crystal  space group  theory  result
K4Au7Ge2  R-3m, no. 166  r2SCAN  main component Vzz of the EFG tensor at Ge 2.64 ×10²¹ V/m²; Ge quadrupolar asymmetry parameter ηQ 0.00; abs(CQ) for Ge 12.5 MHz; highest-frequency Ge NQR line 2.08 MHz
Y3HfRu4  R-3m, no. 166  r2SCAN  main component Vzz of the EFG tensor at Hf -1.14 ×10²¹ V/m²; Hf quadrupolar asymmetry parameter ηQ 0.00; abs(CQ) for Hf 92.6 MHz; highest-frequency Hf NQR line 19.8 MHz
HfFeB3  Cmcm, no. 63  r2SCAN  main component Vzz of the EFG tensor at Hf 8.06 ×10²¹ V/m²; Hf quadrupolar asymmetry parameter ηQ 0.97; abs(CQ) for Hf 657 MHz; highest-frequency Hf NQR line 126 MHz; main component Vzz of the EFG tensor at Fe -7.70 ×10²¹ V/m²; Fe quadrupolar asymmetry parameter ηQ 0.32
ZrTiAl  P6_3/mmc, no. 194  r2SCAN  main component Vzz of the EFG tensor at Zr 2.14 ×10²¹ V/m²; Zr quadrupolar asymmetry parameter ηQ 0.00; abs(CQ) for Zr 9.11 MHz; highest-frequency Zr NQR line 2.73 MHz; main component Vzz of the EFG tensor at Ti 3.80 ×10²¹ V/m²; Ti quadrupolar asymmetry parameter ηQ 0.00
AgTe2Se4  P-1, no. 2  r2SCAN+rVV10  main component Vzz of the EFG tensor at Ag -6.20 ×10²¹ V/m²; Ag quadrupolar asymmetry parameter ηQ 0.29
ZnAu2(SO4)4  Fdd2  r2SCAN  main component Vzz of the EFG tensor at Zn -1.25 ×10²¹ V/m²; Zn quadrupolar asymmetry parameter ηQ 0.63; abs(CQ) for Zn 3.69 MHz; highest-frequency Zn NQR line 1.04 MHz
MgCN2  I-42d  r2SCAN  main component Vzz of the EFG tensor at Mg -0.98 ×10²¹ V/m²; Mg quadrupolar asymmetry parameter ηQ 0.47; abs(CQ) for Mg 4.71 MHz; highest-frequency Mg NQR line 1.36 MHz; main component Vzz of the EFG tensor at C -4.36 ×10²¹ V/m²; C quadrupolar asymmetry parameter ηQ 0.07
NaAgPtF6  P-31c, no. 163  r2SCAN  main component Vzz of the EFG tensor at Na 0.66 ×10²¹ V/m²; Na quadrupolar asymmetry parameter ηQ 0.00; abs(CQ) for Na 1.67 MHz; highest-frequency Na NQR line 0.835 MHz; main component Vzz of the EFG tensor at Ag 0.84 ×10²¹ V/m²; Ag quadrupolar asymmetry parameter ηQ 0.00
cattiite (Mg3(PO4)2·22H2O)  -  r2SCAN+rVV10  main component Vzz of the EFG tensor at P -0.44 ×10²¹ V/m²; P quadrupolar asymmetry parameter ηQ 0.20
SrAgSCl  R-3m  r2SCAN+rVV10  main component Vzz of the EFG tensor at S 0.42 ×10²¹ V/m²; S quadrupolar asymmetry parameter ηQ 0.00; abs(CQ) for S 0.702 MHz; highest-frequency S NQR line 0.351 MHz; main component Vzz of the EFG tensor at Cl -0.90 ×10²¹ V/m²; Cl quadrupolar asymmetry parameter ηQ 0.00
Zr4PdAg  Cmmm, no. 65  r2SCAN  main component Vzz of the EFG tensor at Pd -6.79 ×10²¹ V/m²; Pd quadrupolar asymmetry parameter ηQ 0.11; abs(CQ) for Pd 108 MHz; highest-frequency Pd NQR line 32.4 MHz; main component Vzz of the EFG tensor at Ag -6.25 ×10²¹ V/m²; Ag quadrupolar asymmetry parameter ηQ 0.13
Cs2KFeCl6  Fm-3m, no. 225  r2SCAN+U+rVV10  main component Vzz of the EFG tensor at Cs 0.00 ×10²¹ V/m²; main component Vzz of the EFG tensor at K 0.017 ×10²¹ V/m²; K quadrupolar asymmetry parameter ηQ 0.00; abs(CQ) for K 0.025 MHz; highest-frequency K NQR line 0.012 MHz; main component Vzz of the EFG tensor at Fe 0.00 ×10²¹ V/m²